First-principles data

- monoclinic zirconia [P21/c], Ni-on-Zr substitution (Ni_Zr), charge -2, spin 1, about C1 symmetry, nucleus: O with 2 Zr at 2.00 to 2.03 Å and 1 Ni at 2.04 Å, 2.04 Å from the atom with the most spin: r2SCAN on HSE06 geometries quadrupolar coupling constant χ of oxygen-17 -0.99 MHz, spin density integrated over the atom's Voronoi cell 0.066 electrons
- baddeleyite-type hafnium oxide, complex of an In-on-Hf substitution and a Zr-on-Hf substitution (In_Hf–Zr_Hf), charge +1, spin 1, about C1 symmetry, nucleus: O with 1 Zr at 2.04 Å and 2 Hf at 2.08 to 2.16 Å, 2.67 Å from the atom with the most spin: r2SCAN on HSE06 geometries quadrupolar coupling constant χ of oxygen-17 -1.87 MHz, spin density integrated over the atom's Voronoi cell 0.107 electrons